{"formula": "diamond cubic Si", "sg": "Fd-3m", "case": "N on Si's site next to Pt on Si's site, net spin 0 μB at charge +1 and 1 μB at charge 0", "xc": "DFT-HSE06", "remark": "one charge is never the lowest (negative U); such values missed their lab check", "Franck–Condon shift dFC in charge state +1, from the geometry of charge state 0 [eV]": 0.12, "mean number of phonons emitted (Huang–Rhys factor) on relaxing in charge state +1 from the charge 0 geometry": 5.4, "accepting-mode phonon energy ħΩ for charge state +1, along the +1/0 configuration coordinate [meV]": 22, "Franck–Condon shift dFC in charge state 0, from the geometry of charge state +1 [eV]": 0.12, "mean number of phonons emitted (Huang–Rhys factor) on relaxing in charge state 0 from the charge +1 geometry": 5.4, "accepting-mode phonon energy ħΩ for charge state 0, along the +1/0 configuration coordinate [meV]": 22}
{"formula": "bixbyite In2O3", "sg": "Ia-3", "case": "Re on In's site, on the In site with 6 O neighbours at a mean 2.18 Å, net spin 2 μB at charge +2 and 3 μB at charge +1, in a metastable form at charge +2", "xc": "DFT-HSE06", "remark": "such values missed their lab check", "Franck–Condon shift dFC in charge state +2, from the geometry of charge state +1 [eV]": 0.90, "mean number of phonons emitted (Huang–Rhys factor) on relaxing in charge state +2 from the charge +1 geometry": 18, "accepting-mode phonon energy ħΩ for charge state +2, along the +2/+1 configuration coordinate [meV]": 47, "Franck–Condon shift dFC in charge state +1, from the geometry of charge state +2 [eV]": 0.94, "mean number of phonons emitted (Huang–Rhys factor) on relaxing in charge state +1 from the charge +2 geometry": 19, "accepting-mode phonon energy ħΩ for charge state +1, along the +2/+1 configuration coordinate [meV]": 46}
{"formula": "ordered Hf₀.₅Zr₀.₅O₂", "sg": "Pc", "case": "oxygen divacancy (V_O–V_O), O sites coordinated by 2 Hf + 2 Zr (mean bond 2.19 Å) and by 2 Hf + 2 Zr (mean bond 2.19 Å), magnetic moment 0 μB for q = 0 and 1 μB for q = -1, q = 0 in its metastable geometry", "xc": "DFT-r2SCAN", "remark": "one charge is never the lowest (negative U); such values missed their lab check", "Franck–Condon shift dFC in charge state 0, from the geometry of charge state -1 [eV]": 0.66, "mean number of phonons emitted (Huang–Rhys factor) on relaxing in charge state 0 from the charge -1 geometry": 16, "accepting-mode phonon energy ħΩ for charge state 0, along the 0/-1 configuration coordinate [meV]": 30, "accepting-mode phonon energy ħΩ for charge state -1, along the 0/-1 configuration coordinate [meV]": 28}
{"formula": "β-trisilicon tetranitride", "case": "Al–vacancy complex (Al_Si–V_N), 3-fold Si-coordinated N site, mean distance 1.73 Å, total magnetic moment 0 μB for q = 0 and 1 μB for q = -1", "xc": "DFT-r2SCAN", "remark": "such values missed their lab check", "Franck–Condon shift dFC in charge state 0, from the geometry of charge state -1 [eV]": 0.99, "mean number of phonons emitted (Huang–Rhys factor) on relaxing in charge state 0 from the charge -1 geometry": 27, "accepting-mode phonon energy ħΩ for charge state 0, along the 0/-1 configuration coordinate [meV]": 31, "Franck–Condon shift dFC in charge state -1, from the geometry of charge state 0 [eV]": 1.10, "mean number of phonons emitted (Huang–Rhys factor) on relaxing in charge state -1 from the charge 0 geometry": 25, "accepting-mode phonon energy ħΩ for charge state -1, along the 0/-1 configuration coordinate [meV]": 38}
{"formula": "gallium mononitride", "case": "Fe–In complex (Fe_Ga–In_Ga), net magnetization 4 μB (q = +1), 5 μB (q = 0)", "xc": "DD-r²SCAN", "remark": "from an extrapolated curve; such values missed their lab check", "Franck–Condon shift dFC in charge state +1, from the geometry of charge state 0 [eV]": 0.30, "mean number of phonons emitted (Huang–Rhys factor) on relaxing in charge state +1 from the charge 0 geometry": 5.8}
{"formula": "aluminium nitride", "case": "Ga–vacancy complex (Ga_Al–V_N), net magnetization 0 μB (q = +1), 1 μB (q = 0)", "xc": "HISS", "remark": "such values missed their lab check", "Franck–Condon shift dFC in charge state +1, from the geometry of charge state 0 [eV]": 0.93, "mean number of phonons emitted (Huang–Rhys factor) on relaxing in charge state +1 from the charge 0 geometry": 21, "accepting-mode phonon energy ħΩ for charge state +1, along the +1/0 configuration coordinate [meV]": 39, "Franck–Condon shift dFC in charge state 0, from the geometry of charge state +1 [eV]": 0.93, "mean number of phonons emitted (Huang–Rhys factor) on relaxing in charge state 0 from the charge +1 geometry": 19, "accepting-mode phonon energy ħΩ for charge state 0, along the +1/0 configuration coordinate [meV]": 41}
{"formula": "hexagonal La2O3", "sg": "P-3m1", "case": "Hf on La's site, net spin 1 μB at charge 0 and 0 μB at charge -1, in a metastable form at charge 0", "xc": "DFT-r2SCAN", "remark": "one charge is never the lowest (negative U); from an extrapolated curve; such values missed their lab check", "Franck–Condon shift dFC in charge state -1, from the geometry of charge state 0 [eV]": 0.52, "mean number of phonons emitted (Huang–Rhys factor) on relaxing in charge state -1 from the charge 0 geometry": 14}
{"formula": "monoclinic hafnium(IV) oxide", "sg": "P2₁/c", "case": "W–vacancy complex (W_Hf–V_O), O site, CN = 4 (Hf), d_avg = 2.20 Å, M = 2 μB (q = +2), 1 μB (q = +1), metastable at q = +2", "xc": "HISS", "remark": "such values missed their lab check", "Franck–Condon shift dFC in charge state +2, from the geometry of charge state +1 [eV]": 1.16, "mean number of phonons emitted (Huang–Rhys factor) on relaxing in charge state +2 from the charge +1 geometry": 43, "accepting-mode phonon energy ħΩ for charge state +2, along the +2/+1 configuration coordinate [meV]": 22, "Franck–Condon shift dFC in charge state +1, from the geometry of charge state +2 [eV]": 1.19, "mean number of phonons emitted (Huang–Rhys factor) on relaxing in charge state +1 from the charge +2 geometry": 40, "accepting-mode phonon energy ħΩ for charge state +1, along the +2/+1 configuration coordinate [meV]": 25}
{"formula": "4H-carborundum", "sg": "P6₃mc", "case": "Mg–vacancy complex (Mg_Si–V_Si), both on k sites of Si, spin moment 1 μB in charge state +1 and 0 μB in charge state 0", "xc": "DFT-HSE06", "remark": "the spin is unsure; may be a broken-symmetry spin state; the same atoms are lower as another defect; such values missed their lab check", "Franck–Condon shift dFC in charge state +1, from the geometry of charge state 0 [eV]": 0.32, "mean number of phonons emitted (Huang–Rhys factor) on relaxing in charge state +1 from the charge 0 geometry": 5.4, "accepting-mode phonon energy ħΩ for charge state +1, along the +1/0 configuration coordinate [meV]": 50, "Franck–Condon shift dFC in charge state 0, from the geometry of charge state +1 [eV]": 0.41, "mean number of phonons emitted (Huang–Rhys factor) on relaxing in charge state 0 from the charge +1 geometry": 6.3, "accepting-mode phonon energy ħΩ for charge state 0, along the +1/0 configuration coordinate [meV]": 57}
{"formula": "MgO", "sg": "Fm-3m", "case": "Pd on Mg's site, net spin 0 μB at charge +2 and 1 μB at charge +1", "xc": "DFT-HSE06", "remark": "such values missed their lab check", "Franck–Condon shift dFC in charge state +2, from the geometry of charge state +1 [eV]": 1.41, "mean number of phonons emitted (Huang–Rhys factor) on relaxing in charge state +2 from the charge +1 geometry": 19, "accepting-mode phonon energy ħΩ for charge state +2, along the +2/+1 configuration coordinate [meV]": 68, "Franck–Condon shift dFC in charge state +1, from the geometry of charge state +2 [eV]": 1.55, "mean number of phonons emitted (Huang–Rhys factor) on relaxing in charge state +1 from the charge +2 geometry": 22, "accepting-mode phonon energy ħΩ for charge state +1, along the +2/+1 configuration coordinate [meV]": 66}
{"formula": "HfSiO4", "sg": "I41/amd", "case": "Ge on Hf's site, net spin 0 μB at charge 0 and 1 μB at charge -1", "xc": "DFT-r2SCAN", "remark": "one charge is never the lowest (negative U); such values missed their lab check", "Franck–Condon shift dFC in charge state 0, from the geometry of charge state -1 [eV]": 1.35, "mean number of phonons emitted (Huang–Rhys factor) on relaxing in charge state 0 from the charge -1 geometry": 33, "accepting-mode phonon energy ħΩ for charge state 0, along the 0/-1 configuration coordinate [meV]": 35, "Franck–Condon shift dFC in charge state -1, from the geometry of charge state 0 [eV]": 1.61, "mean number of phonons emitted (Huang–Rhys factor) on relaxing in charge state -1 from the charge 0 geometry": 40, "accepting-mode phonon energy ħΩ for charge state -1, along the 0/-1 configuration coordinate [meV]": 36}
{"formula": "rutile tin(IV) oxide", "case": "O-site N, net magnetization 1 μB (q = 0), 0 μB (q = -1)", "xc": "DD-r²SCAN", "remark": "such values missed their lab check", "Franck–Condon shift dFC in charge state 0, from the geometry of charge state -1 [eV]": 1.07, "mean number of phonons emitted (Huang–Rhys factor) on relaxing in charge state 0 from the charge -1 geometry": 28, "accepting-mode phonon energy ħΩ for charge state 0, along the 0/-1 configuration coordinate [meV]": 33, "Franck–Condon shift dFC in charge state -1, from the geometry of charge state 0 [eV]": 1.07, "mean number of phonons emitted (Huang–Rhys factor) on relaxing in charge state -1 from the charge 0 geometry": 26, "accepting-mode phonon energy ħΩ for charge state -1, along the 0/-1 configuration coordinate [meV]": 35}
{"formula": "zircon-type ZrSiO₄", "case": "Si-site vacancy, net magnetization 1 μB (q = -3), 0 μB (q = -4)", "xc": "DFT-HSE06", "remark": "one charge is never the lowest (negative U); such values missed their lab check", "Franck–Condon shift dFC in charge state -3, from the geometry of charge state -4 [eV]": 1.49, "mean number of phonons emitted (Huang–Rhys factor) on relaxing in charge state -3 from the charge -4 geometry": 39, "accepting-mode phonon energy ħΩ for charge state -3, along the -3/-4 configuration coordinate [meV]": 33, "Franck–Condon shift dFC in charge state -4, from the geometry of charge state -3 [eV]": 1.71, "mean number of phonons emitted (Huang–Rhys factor) on relaxing in charge state -4 from the charge -3 geometry": 44, "accepting-mode phonon energy ħΩ for charge state -4, along the -3/-4 configuration coordinate [meV]": 34}
{"formula": "Ga7AlAs8", "sg": "F-43m", "case": "Ir on Ga's site, an ordered alloy, on the 4a site with 4 As neighbours at a mean 2.46 Å", "xc": "r²SCAN with HSE06 band edges", "remark": "unreliable, as a larger cell changes the relaxation energy greatly", "Franck–Condon shift for electron capture at charge +1 [eV]": 0.18, "average phonon energy for electron capture in charge state +1 [meV]": 20}
{"formula": "monoclinic gallium sesquioxide", "case": "O-site S, O site, CN = 3 (Ga), d_avg = 1.91 Å, M = 0 μB (q = +4), 1 μB (q = +3), metastable at q = +4", "xc": "DFT-r2SCAN", "remark": "it has rearranged away from the named sites; the same atoms are lower as another defect; one charge is never the lowest (negative U); from an extrapolated curve; such values missed their lab check", "Franck–Condon shift dFC in charge state +4, from the geometry of charge state +3 [eV]": 3.89, "mean number of phonons emitted (Huang–Rhys factor) on relaxing in charge state +4 from the charge +3 geometry": 60, "Franck–Condon shift dFC in charge state +3, from the geometry of charge state +4 [eV]": 2.56, "mean number of phonons emitted (Huang–Rhys factor) on relaxing in charge state +3 from the charge +4 geometry": 83}
{"formula": "gallium monoarsenide", "case": "C–vacancy complex (C_As–V_As), net magnetization 1 μB (q = +1), 0 μB (q = 0)", "xc": "DFT-r2SCAN", "remark": "one charge is never the lowest (negative U); one charge would lose its carrier to a band; such values missed their lab check", "Franck–Condon shift dFC in charge state 0, from the geometry of charge state +1 [eV]": 0.63}